Calculated properties

We ran r²SCAN on rhenium at the (11-21)[1-100] symmetric tilt grain boundary in hcp ruthenium (replacing the most tightly squeezed ruthenium atom, one solute atom for every 0.84 nm²) (remark: this method missed its lab check) and found that its segregation energy from a substitutional site in bulk Ru (negative if bound) is -0.02 eV.